formula; system; method; remark; shortest bond from adsorbate Cl to surface Zr [Å]; shortest bond from adsorbate Si to surface O [Å]; shortest hydrogen bond (O-H···Cl, from the surface's H to the acceptor) [Å]; largest change in Si-Cl bond length on adsorption [Å]
hydroxylated monoclinic ZrO2(-111) with 2.3 terminal OH, 2.3 bridging OH and 2.3 H2O per nm², with SiCl4 adsorbed; 0.75 intact molecules per nm²; r²SCAN+rVV10; "at best metastable, as a reacted form is lower in r2SCAN+rVV10; a bond of the surface opens"; 2.65; 1.77; 2.03; 0.291